First-principles data

Task: estimate the r²SCAN+rVV10 result for Am1 Cl6 Rb2 (I4/m).
Answer: maximum local spin magnetic moment μ_spin within a sphere 5.07 μB

Q: What does DFT (r2SCAN) give for Al9 Pd2 Sr3 (Immm)?
A: The reflectance (λ = 450 nm) is 55 %, the reflectance (λ = 550 nm) is 56 %, the reflectance (λ = 633 nm) is 58 % and the reflectance (λ = 650 nm) is 58 %.

Task: estimate the DFT (r2SCAN) result for Ba2MgPt4Ga3 (P-4m2).
Answer: interband imaginary permittivity ε″ at 3 eV 8.1 and interband imaginary permittivity ε″ at 5 eV 5.2

Task: estimate the DFT (r2SCAN) result for RbRhF5 (Imma).
Answer: ΔE to next VB (same spin) 0.06 eV